Relaxed structures from a DFT study of these cases:
- an O vacancy with added S near the interface of amorphous HfO2 on amorphous InGaZnO4
- an O vacancy near the interface of amorphous HfO2 on amorphous InGaZnO4

They can include metastable forms and reference structures, such as a clean host or a free molecule. Learned potentials proposed many of the starting structures, and made any amorphous part.

A periodic cell (Ga20Hf40In20O159SZn20, charge +5, net moment 1 μB), relaxed in HSE06:
260
Lattice="11 0 0 0 11 0 0 0 26.3517" pbc="T T T"
O 7.918 1.046 0.071
O 6.037 8.409 0.149
In 1.651 9.297 0.32
O 4.258 5.777 0.497
O 5.135 0.117 0.583
Ga 0.726 4.295 0.77
O 10.229 5.522 0.796
O 3.386 8.298 0.775
In 9.569 2.033 1.046
Zn 5.183 2.063 1.136
O 0.139 7.91 1.13
O 7.653 9.788 1.516
Zn 6.925 7.452 1.636
O 7.125 5.395 1.661
In 4.818 9.583 1.925
O 0.709 10.255 1.923
In 1.851 1.01 2.035
O 0.652 2.776 2.005
O 1.744 5.347 1.995
In 9.671 9.512 1.951
Zn 7.238 0.581 2.116
Ga 8.931 5.464 2.233
O 3.588 2.144 2.3
In 3.564 6.617 2.327
O 8.738 7.429 2.309
O 6.589 2.395 2.47
Ga 0.605 6.768 2.515
O 9.235 0.771 2.721
O 9.177 3.624 2.677
O 5.322 7.741 2.809
Zn 2.907 3.792 2.925
O 3.179 10.43 2.911
Zn 6.187 4.218 2.981
O 1.935 7.802 3.185
O 4.467 4.917 3.496
O 5.842 10.825 3.47
O 10.396 5.894 3.609
Ga 1.606 9.597 3.647
Zn 4.226 0.928 3.792
In 0.061 3.839 3.819
Zn 8.115 2.444 3.95
O 10.311 9.25 3.985
O 1.205 0.594 4.154
O 7.619 5.943 4.502
In 9.072 7.565 4.51
O 1.952 4.036 4.595
In 10.183 0.349 4.652
In 5.785 7.171 4.763
Ga 6.827 10.352 4.919
O 3.681 6.901 5.022
O 7.268 8.619 5.029
O 6.73 3.278 5.115
O 10.17 2.622 5.208
O 8.167 0.653 5.276
O 3.751 1.686 5.483
In 3.602 4.879 5.534
O 2.075 9.444 5.497
Ga 7.245 4.828 5.934
In 2.035 0.599 6.141
Zn 5.442 2.136 6.152
Ga 3.041 8.071 6.248
O 6.034 0.049 6.442
O 5.656 5.682 6.363
O 9.94 7.501 6.408
O 10.96 10.752 6.538
Zn 0.379 8.819 6.667
Ga 10.645 3.043 6.933
O 4.757 8.529 6.873
Ga 7.779 0.929 7.128
O 0.131 4.751 7.367
O 8.373 4.903 7.384
O 3.249 4.545 7.523
Ga 9.824 6.057 7.471
O 1.805 7.52 7.48
O 0.988 1.911 7.636
Ga 4.925 10.19 7.625
O 9.238 2.141 7.796
O 6.527 2.183 7.779
Zn 5.669 7.043 7.761
O 3.203 10.806 7.799
Zn 1.732 5.679 8.087
O 8.537 10.594 8.15
In 10.441 0.439 8.501
O 7.173 7.375 8.924
O 0.712 9.723 8.912
In 7.875 3.404 8.951
Zn 2.078 2.364 9.089
Ga 4.244 4.564 9.097
O 10.343 6.732 9.179
O 5.794 10.495 9.221
O 4.599 6.49 9.283
In 7.678 9.251 9.377
Ga 2.492 10.108 9.358
Zn 5.622 1.571 9.49
O 3.914 2.748 9.534
O 6.108 4.414 9.549
Ga 0.043 8.322 9.877
O 2.492 5.539 10.035
O 3.791 9.07 10.166
O 9.299 4.056 10.326
O 2.192 0.604 10.365
O 7.389 1.95 10.456
In 6.393 6.207 10.502
Ga 3.332 7.248 10.461
O 10.097 0.989 10.587
Ga 9.769 5.773 10.633
O 9.512 9.025 10.627
O 1.293 3.003 10.865
O 1.528 7.956 10.922
Ga 5.147 10.157 11.158
O 5.12 1.034 11.42
O 7.024 9.628 11.393
Zn 0.67 0.376 11.547
Ga 1.843 4.649 11.549
O 8.27 6.465 11.488
In 8.313 0.407 11.57
In 3.322 2.003 11.561
In 10.345 3.005 11.761
O 0.149 5.449 11.781
O 4.802 6.775 11.944
Zn 6.439 2.603 12.083
O 3.549 4.045 12.065
In 8.717 8.381 12.496
O 6.288 4.459 12.602
Ga 1.22 8.258 12.752
O 4.55 9.601 12.819
O 1.047 10.052 12.843
Ga 4.622 5.168 12.936
O 7.578 1.524 13.207
O 10.89 1.551 13.153
Zn 7.858 5.39 13.164
O 10.537 7.609 13.249
O 2.827 1.242 13.427
O 2.118 6.736 13.373
Zn 5.541 8.089 13.375
O 8.859 10.279 13.405
O 1.302 4.056 13.486
O 9.504 4.36 13.573
Zn 3.097 10.353 13.837
Hf 0.21 5.771 13.923
O 7.414 7.357 13.864
Zn 10.673 10.653 14.122
Hf 1.409 2.283 14.381
O 4.249 5.418 14.752
Hf 7.763 0.474 14.871
O 2.069 8.874 14.861
O 4.891 7.933 15.217
Hf 2.938 7.123 15.293
O 5.546 2.72 15.399
O 9.713 6.136 15.421
O 7.316 5.003 15.508
O 5.97 0.055 15.609
O 0.861 0.444 15.608
Hf 9.143 3.97 15.58
O 0.017 3.052 15.742
O 8.545 2.09 15.791
O 1.272 5.997 15.766
O 2.781 2.557 15.899
Hf 7.814 7.011 15.88
O 9.32 10.662 15.962
Hf 5.417 4.48 16.073
O 3.608 10.593 16.091
Hf 4.48 1.383 16.433
O 7.332 8.898 16.358
Hf 5.31 9.347 16.57
Hf 1.587 9.821 16.712
Hf 10.29 1.381 16.856
O 0.143 8.399 16.991
O 3.12 8.079 17.154
Hf 10.841 6.375 17.329
O 6.141 6.495 17.314
O 9.712 4.553 17.423
Hf 2.15 3.462 17.568
O 4.231 4.027 17.621
O 8.922 7.294 17.552
Hf 9.234 9.321 17.666
O 10.736 10.791 18.027
O 5.605 1.195 18.065
O 0.606 2.47 18.286
O 6.606 4.341 18.258
O 1.557 5.258 18.281
O 9.189 1.94 18.449
O 3.187 2.002 18.542
O 2.394 10.268 18.46
S 6.597 5.812 18.634
O 5.226 9.389 18.599
O 7.961 10.542 18.639
Hf 5.099 2.839 19.249
Hf 3.412 8.428 19.152
Hf 10.091 3.668 19.277
O 10.49 6.079 19.385
O 1.471 7.951 19.717
Hf 9.616 0.416 19.797
O 9.886 9.174 19.808
Hf 6.352 0.044 19.865
Hf 2.642 0.597 19.984
O 3.697 6.616 20.064
O 6.81 2.31 20.224
O 8.536 4.606 20.254
Hf 1.454 5.962 20.273
O 4.595 1.155 20.516
O 0.621 0.163 20.686
O 0.529 4.088 20.72
O 3.322 9.792 20.692
O 9.801 2.207 20.834
O 4.375 3.815 20.806
O 8.061 0.123 21.076
Hf 9.28 6.352 21.055
Hf 0.468 9.106 21.104
O 2.341 2.033 21.469
O 5.978 9.776 21.49
Hf 7.581 3.452 21.728
O 0.073 7.003 21.747
Hf 4.385 5.623 21.834
O 7.96 7.658 21.75
Hf 0.45 2.325 21.986
O 6.422 5.174 22.067
O 2.326 5.81 22.105
Hf 7.882 9.614 22.423
Hf 4.162 2.3 22.474
Hf 4.147 9.302 22.511
O 2.048 8.684 22.556
O 10.022 9.457 22.582
O 8.854 5.31 22.727
O 4.965 7.378 22.799
O 6.193 2.452 22.948
O 4.058 0.251 22.987
O 8.797 2.744 23.235
O 4.035 4.221 23.303
O 0.567 0.806 23.497
Hf 7.116 6.615 23.49
Hf 1.463 6.989 23.508
O 0.436 3.404 23.63
O 8.47 10.98 24.028
O 7.106 8.643 24.05
O 3.233 2.084 24.416
Hf 9.637 4.344 24.417
Hf 10.383 10.37 24.432
Hf 7.419 1.872 24.548
O 0.007 6.008 24.559
O 3.933 9.269 24.63
O 6.097 0.295 24.666
O 2.919 6.388 24.703
O 5.763 5.899 24.855
O 0.584 8.611 24.926
Hf 4.106 0.266 25.071
Hf 1.152 1.988 25.094
O 8.458 6.299 25.053
Hf 3.836 4.373 25.302
O 8.041 3.624 25.447
Hf 4.496 7.43 25.524
O 9.229 9.155 25.835
Hf 7.272 9.974 25.814
O 5.347 3.195 25.942
Hf 10.069 7.224 25.86
O 10.771 0.666 25.96
O 10.598 3.209 25.97
O 2.112 3.684 26.06
O 2.333 0.365 26.217
Zn 6.684 4.747 26.247

A periodic cell (Ga20Hf40In20O159SZn20, charge +4), relaxed in HSE06:
260
Lattice="11 0 0 0 11 0 0 0 26.3517" pbc="T T T"
O 7.913 1.055 0.076
O 6.03 8.419 0.153
In 1.647 9.309 0.312
O 4.261 5.785 0.49
O 5.129 0.128 0.58
Ga 0.729 4.304 0.766
O 10.239 5.539 0.809
O 3.382 8.306 0.767
In 9.572 2.037 1.041
Zn 5.181 2.073 1.128
O 0.134 7.924 1.131
O 7.657 9.794 1.515
Zn 6.923 7.459 1.637
O 7.125 5.402 1.661
In 4.818 9.587 1.915
O 0.709 10.264 1.925
In 1.853 1.015 2.032
O 0.656 2.784 2.006
O 1.748 5.353 1.993
In 9.671 9.513 1.953
Zn 7.236 0.588 2.108
Ga 8.931 5.473 2.236
O 3.588 2.15 2.301
In 3.568 6.622 2.317
O 8.734 7.434 2.319
O 6.583 2.401 2.47
Ga 0.604 6.773 2.507
O 9.23 0.793 2.733
O 9.18 3.635 2.678
O 5.321 7.748 2.814
Zn 2.908 3.8 2.922
O 3.182 10.435 2.907
Zn 6.191 4.223 2.981
O 1.935 7.807 3.179
O 4.469 4.92 3.497
O 5.846 10.827 3.468
O 10.402 5.902 3.614
Ga 1.614 9.6 3.65
Zn 4.23 0.932 3.789
In 0.061 3.843 3.821
Zn 8.121 2.439 3.944
O 10.307 9.254 3.987
O 1.208 0.592 4.16
O 7.622 5.942 4.505
In 9.078 7.564 4.521
O 1.953 4.039 4.593
In 10.187 0.346 4.663
In 5.787 7.171 4.772
Ga 6.83 10.349 4.916
O 3.683 6.902 5.021
O 7.272 8.617 5.027
O 6.738 3.275 5.114
O 10.175 2.623 5.212
O 8.172 0.639 5.289
O 3.758 1.683 5.485
In 3.601 4.883 5.536
O 2.091 9.445 5.497
Ga 7.25 4.825 5.936
In 2.044 0.592 6.15
Zn 5.454 2.124 6.151
Ga 3.049 8.068 6.254
O 6.032 0.031 6.443
O 5.663 5.682 6.37
O 9.94 7.495 6.423
O 10.968 10.741 6.551
Zn 0.385 8.81 6.703
Ga 10.647 3.039 6.941
O 4.769 8.504 6.889
Ga 7.782 0.9 7.143
O 0.135 4.745 7.386
O 8.387 4.893 7.379
O 3.249 4.559 7.525
Ga 9.832 6.056 7.495
O 1.807 7.513 7.471
O 0.993 1.906 7.634
Ga 4.932 10.169 7.637
O 9.245 2.122 7.798
O 6.536 2.164 7.775
Zn 5.679 7.019 7.8
O 3.207 10.784 7.802
Zn 1.732 5.683 8.116
O 8.544 10.566 8.164
In 10.446 0.424 8.518
In 7.887 3.393 8.947
O 0.713 9.697 8.929
O 7.179 7.341 8.971
Zn 2.062 2.37 9.102
Ga 4.248 4.561 9.097
O 10.352 6.736 9.205
O 5.809 10.487 9.22
O 4.606 6.473 9.319
In 7.695 9.221 9.407
Ga 2.493 10.101 9.37
Zn 5.622 1.569 9.486
O 3.908 2.749 9.527
O 6.116 4.403 9.509
Ga 0.063 8.316 9.946
O 2.478 5.549 10.048
O 3.802 9.068 10.164
O 9.292 4.063 10.33
O 2.18 0.607 10.357
O 7.39 1.947 10.449
Ga 3.345 7.247 10.508
O 10.093 0.989 10.586
In 6.397 6.151 10.558
Ga 9.753 5.781 10.657
O 9.518 9.007 10.668
O 1.291 3.007 10.872
O 1.552 7.968 10.985
Ga 5.157 10.159 11.155
O 5.117 1.038 11.406
O 7.028 9.636 11.399
O 8.272 6.464 11.54
Zn 0.664 0.389 11.557
In 8.313 0.413 11.581
In 3.319 2.005 11.557
Ga 1.845 4.655 11.566
In 10.344 3.039 11.793
O 0.14 5.439 11.791
O 4.782 6.786 11.963
Zn 6.445 2.627 12.063
O 3.558 4.045 12.062
O 6.289 4.511 12.502
In 8.729 8.373 12.552
Ga 1.252 8.274 12.841
O 4.569 9.607 12.818
O 0.984 10.059 12.844
Ga 4.615 5.172 12.954
O 7.553 1.543 13.204
O 10.863 1.559 13.163
Zn 7.84 5.389 13.246
O 10.555 7.601 13.287
O 2.807 1.222 13.402
O 2.129 6.69 13.381
Zn 5.568 8.099 13.385
O 8.828 10.295 13.417
O 1.306 4.039 13.481
O 9.526 4.34 13.58
Hf 0.209 5.757 13.939
O 7.411 7.38 13.916
Zn 3.161 10.364 13.884
Zn 10.644 10.662 14.129
Hf 1.406 2.266 14.378
O 4.277 5.415 14.761
O 2.078 8.839 14.805
Hf 7.746 0.5 14.878
O 4.873 7.95 15.203
Hf 2.964 7.08 15.291
O 5.548 2.685 15.427
O 7.333 4.972 15.361
O 9.72 6.108 15.443
O 5.974 0.038 15.632
O 0.854 0.431 15.603
Hf 9.149 3.976 15.601
O 8.576 2.087 15.788
O 0.06 3.055 15.779
O 1.286 5.972 15.777
O 2.786 2.536 15.872
Hf 7.759 6.976 15.965
O 3.6 10.586 16.042
O 9.302 10.663 15.963
Hf 5.461 4.467 16.12
O 7.311 8.879 16.402
Hf 4.47 1.378 16.453
Hf 5.307 9.332 16.575
Hf 1.596 9.801 16.685
Hf 10.303 1.377 16.867
O 0.154 8.403 16.967
O 3.101 8.091 17.136
O 6.096 6.383 17.22
Hf 10.841 6.38 17.324
O 9.728 4.545 17.435
Hf 2.126 3.472 17.522
O 8.954 7.319 17.543
O 4.157 4.092 17.602
Hf 9.222 9.331 17.657
O 6.667 4.094 18.004
O 10.727 10.783 18.03
O 5.618 1.215 18.079
O 0.63 2.448 18.321
O 1.527 5.25 18.29
O 2.393 10.283 18.428
O 9.2 1.939 18.452
O 3.22 2.011 18.476
S 6.641 5.616 18.592
O 5.197 9.404 18.597
O 7.956 10.551 18.645
Hf 3.397 8.439 19.14
Hf 5.138 2.93 19.179
Hf 10.098 3.668 19.282
O 10.476 6.086 19.386
O 1.446 7.967 19.699
Hf 9.614 0.415 19.799
O 9.871 9.178 19.821
Hf 6.344 0.096 19.86
Hf 2.652 0.63 19.941
O 3.642 6.635 20.068
O 6.802 2.333 20.235
O 8.551 4.581 20.281
Hf 1.443 5.974 20.27
O 4.585 1.178 20.496
O 0.623 0.166 20.677
O 0.526 4.095 20.733
O 3.297 9.809 20.678
O 9.809 2.199 20.839
O 4.372 3.807 20.797
Hf 9.257 6.365 21.028
O 8.054 0.148 21.082
Hf 0.468 9.119 21.093
O 2.337 2.037 21.448
O 5.967 9.799 21.487
Hf 7.567 3.461 21.73
O 0.057 7.008 21.743
O 7.944 7.674 21.748
Hf 4.389 5.627 21.789
Hf 0.454 2.329 21.975
O 6.418 5.178 22.083
O 2.324 5.807 22.104
Hf 4.163 2.311 22.438
Hf 7.87 9.628 22.412
Hf 4.14 9.314 22.489
O 2.043 8.683 22.551
O 10.016 9.473 22.582
O 8.85 5.344 22.733
O 4.959 7.384 22.782
O 4.052 0.26 22.977
O 6.184 2.452 22.96
O 8.789 2.758 23.237
O 4.036 4.234 23.282
O 0.57 0.811 23.497
Hf 7.114 6.626 23.481
Hf 1.459 6.986 23.49
O 0.428 3.406 23.628
O 8.464 10.993 24.032
O 7.101 8.658 24.05
O 3.228 2.1 24.404
Hf 9.632 4.355 24.404
Hf 10.379 10.379 24.423
Hf 7.413 1.884 24.549
O 0.005 6.014 24.56
O 3.933 9.28 24.618
O 6.093 0.303 24.669
O 2.912 6.396 24.704
O 5.759 5.911 24.851
O 0.579 8.622 24.924
Hf 4.103 0.28 25.054
Hf 1.15 2.002 25.087
O 8.452 6.313 25.064
Hf 3.837 4.379 25.278
O 8.042 3.635 25.45
Hf 4.491 7.439 25.509
O 9.227 9.164 25.833
Hf 7.27 9.979 25.808
O 5.348 3.204 25.934
Hf 10.068 7.232 25.855
O 10.767 0.681 25.959
O 10.597 3.226 25.971
O 2.115 3.696 26.055
O 2.333 0.373 26.213
Zn 6.682 4.764 26.242

A periodic cell (Ga20Hf40In20O159SZn20, charge +4), relaxed in HSE06:
260
Lattice="11 0 0 0 11 0 0 0 26.3517" pbc="T T T"
O 7.912 1.141 0.081
O 6.018 8.456 0.215
In 1.621 9.335 0.33
O 5.136 0.13 0.587
O 4.197 5.817 0.562
Ga 0.67 4.337 0.72
O 10.177 5.582 0.783
O 3.349 8.346 0.832
In 9.597 2.055 1.044
Zn 5.17 2.08 1.133
O 0.096 7.946 1.117
O 7.673 9.86 1.517
O 7.109 5.428 1.659
Zn 6.891 7.472 1.683
O 0.683 10.284 1.94
In 1.831 1.032 2.039
O 0.614 2.792 1.96
O 1.687 5.363 1.975
In 9.657 9.514 1.971
In 4.803 9.618 1.956
Zn 7.243 0.635 2.133
Ga 8.909 5.507 2.248
O 3.565 2.164 2.29
O 8.702 7.469 2.348
In 3.534 6.649 2.409
O 6.562 2.427 2.475
Ga 0.569 6.793 2.492
O 9.166 3.671 2.672
O 9.219 0.847 2.763
Zn 2.883 3.827 2.873
O 5.301 7.775 2.858
O 3.16 10.459 2.931
Zn 6.182 4.242 2.996
O 1.887 7.821 3.195
O 4.449 4.91 3.497
O 5.834 10.858 3.477
O 10.376 5.928 3.611
Ga 1.582 9.621 3.667
Zn 4.212 0.969 3.796
In 0.044 3.862 3.803
Zn 8.133 2.465 3.953
O 10.302 9.273 4
O 1.195 0.616 4.17
O 7.61 5.959 4.514
In 9.071 7.581 4.545
O 1.937 4.047 4.555
In 10.175 0.367 4.678
In 5.778 7.197 4.814
Ga 6.818 10.367 4.921
O 3.66 6.886 4.997
O 7.27 8.638 5.038
O 6.735 3.287 5.112
O 10.162 2.643 5.204
O 8.162 0.645 5.303
O 3.749 1.724 5.491
In 3.591 4.853 5.524
O 2.081 9.451 5.502
Ga 7.245 4.833 5.944
In 2.041 0.606 6.155
Zn 5.456 2.129 6.158
Ga 3.032 8.056 6.235
O 6.011 0.036 6.444
O 5.652 5.684 6.37
O 9.934 7.508 6.441
O 10.964 10.753 6.555
Zn 0.383 8.822 6.728
Ga 10.645 3.04 6.937
O 4.767 8.492 6.854
Ga 7.778 0.891 7.154
O 0.139 4.747 7.366
O 8.392 4.89 7.378
O 3.246 4.538 7.508
Ga 9.835 6.053 7.497
O 1.807 7.5 7.464
O 0.992 1.912 7.638
Ga 4.918 10.154 7.63
O 9.249 2.113 7.794
O 6.543 2.162 7.775
Zn 5.666 7.016 7.808
O 3.197 10.778 7.789
Zn 1.735 5.669 8.113
O 8.544 10.558 8.167
In 10.443 0.424 8.527
O 0.7 9.677 8.908
In 7.906 3.379 8.954
O 7.169 7.326 8.972
Zn 2.064 2.343 9.116
Ga 4.252 4.535 9.078
O 10.363 6.716 9.207
O 5.811 10.49 9.202
O 4.605 6.432 9.304
In 7.704 9.2 9.402
Ga 2.482 10.071 9.352
Zn 5.627 1.59 9.485
O 3.905 2.736 9.524
O 6.125 4.375 9.483
Ga 0.063 8.299 9.944
O 2.473 5.526 10.038
O 3.815 9.025 10.07
O 9.336 4.026 10.315
O 2.193 0.575 10.353
O 7.408 1.932 10.456
Ga 3.35 7.223 10.488
O 10.101 0.974 10.597
In 6.403 6.109 10.554
Ga 9.775 5.745 10.656
O 9.518 8.99 10.66
O 1.311 2.97 10.897
O 1.564 7.962 10.968
Ga 5.157 10.164 11.084
O 5.127 1.044 11.391
O 7.027 9.626 11.383
O 8.289 6.424 11.527
Zn 0.679 0.377 11.561
In 8.317 0.387 11.583
In 3.318 1.974 11.579
Ga 1.868 4.63 11.565
In 10.36 3.014 11.818
O 0.161 5.399 11.79
O 4.777 6.747 11.93
Zn 6.45 2.593 12.078
O 3.572 4.019 12.066
O 6.299 4.489 12.464
In 8.738 8.338 12.541
O 4.521 9.597 12.701
Ga 1.257 8.258 12.826
O 0.968 10.033 12.828
Ga 4.635 5.143 12.962
O 7.539 1.485 13.223
O 10.909 1.529 13.184
Zn 7.843 5.354 13.246
O 10.563 7.566 13.263
Zn 5.572 8.111 13.265
O 2.84 1.193 13.442
O 2.14 6.675 13.354
O 8.85 10.257 13.412
O 1.336 4.014 13.507
O 9.541 4.287 13.557
Hf 0.222 5.729 13.931
O 7.373 7.372 13.862
Zn 3.243 10.331 13.919
Zn 10.677 10.639 14.133
Hf 1.441 2.254 14.413
O 4.284 5.426 14.754
O 2.044 8.826 14.795
Hf 7.772 0.421 14.877
O 4.726 8.145 14.993
Hf 2.994 7.068 15.235
O 7.379 4.927 15.3
O 9.762 6.052 15.417
O 5.574 2.778 15.526
O 5.983 0.01 15.629
Hf 9.147 3.926 15.579
O 0.886 0.398 15.673
O 8.6 2.012 15.79
O 0.038 2.985 15.764
O 1.296 5.995 15.764
O 2.818 2.532 15.924
Hf 7.713 6.973 15.926
O 9.375 10.619 15.959
O 3.632 10.566 16.061
Hf 5.515 4.64 16.22
O 7.388 8.951 16.321
Hf 4.573 1.378 16.44
Hf 5.331 9.223 16.54
Hf 1.677 9.755 16.654
O 5.991 6.603 16.769
Hf 10.316 1.324 16.86
O 0.152 8.414 17.006
O 3.167 8.077 17.123
Hf 10.843 6.368 17.266
O 9.745 4.537 17.406
O 8.929 7.266 17.533
Hf 2.243 3.468 17.579
Hf 9.196 9.286 17.613
O 4.219 4.155 17.72
O 6.791 4.046 17.966
O 5.651 1.2 18.111
O 10.587 10.753 18.178
O 0.645 2.462 18.315
O 1.518 5.235 18.27
O 9.207 2.005 18.426
O 3.255 2.012 18.549
O 2.364 10.261 18.452
O 5.212 9.408 18.604
O 7.989 10.482 18.711
S 6.896 5.129 19.135
Hf 3.418 8.422 19.137
Hf 5.213 2.922 19.232
Hf 10.244 3.703 19.209
O 10.489 5.962 19.388
O 1.475 7.952 19.719
Hf 9.519 0.554 19.79
Hf 6.301 0.015 19.853
Hf 2.672 0.619 19.958
O 8.243 4.723 19.982
O 3.664 6.586 20.039
O 9.791 8.653 20.025
O 6.869 2.327 20.242
Hf 1.492 5.957 20.267
O 4.615 1.153 20.521
O 0.484 0.18 20.678
O 0.674 4.03 20.677
O 3.307 9.796 20.688
O 9.718 2.391 20.816
O 4.329 3.747 20.849
Hf 9.341 6.668 20.915
O 8.039 0.137 21.107
Hf 0.455 9.114 21.109
O 2.325 1.942 21.502
O 5.954 9.774 21.499
Hf 7.639 3.462 21.741
Hf 4.4 5.575 21.79
O 0.108 7.004 21.769
O 7.894 7.693 21.864
Hf 0.431 2.329 21.963
O 2.357 5.82 22.111
O 6.444 5.172 22.158
O 9.053 5.158 22.384
Hf 4.171 2.301 22.466
Hf 4.139 9.304 22.509
Hf 7.85 9.656 22.465
O 2.027 8.706 22.559
O 10.003 9.468 22.62
O 4.954 7.365 22.738
O 6.226 2.483 22.925
O 4.073 0.246 22.997
O 8.841 2.687 23.234
O 4.051 4.232 23.321
O 0.535 0.823 23.502
Hf 6.989 6.696 23.476
Hf 1.487 6.996 23.5
O 0.476 3.422 23.585
O 6.975 8.728 24.087
O 8.444 10.998 24.064
Hf 9.633 4.41 24.262
O 3.214 2.084 24.415
Hf 10.363 10.389 24.441
Hf 7.426 1.924 24.546
O 0.047 6.011 24.561
O 3.913 9.271 24.643
O 6.075 0.377 24.691
O 2.93 6.419 24.722
O 8.515 6.34 24.817
O 5.727 5.973 24.934
O 0.57 8.63 24.935
Hf 4.085 0.279 25.071
Hf 1.134 2.025 25.075
O 7.99 3.755 25.294
Hf 3.818 4.426 25.314
Hf 4.457 7.471 25.621
Hf 10.059 7.249 25.81
O 9.183 9.152 25.812
Hf 7.235 10.03 25.829
O 10.55 3.266 25.907
O 10.762 0.697 25.974
O 5.319 3.252 25.973
O 2.086 3.723 26.043
O 2.319 0.38 26.229
Zn 6.669 4.761 26.255
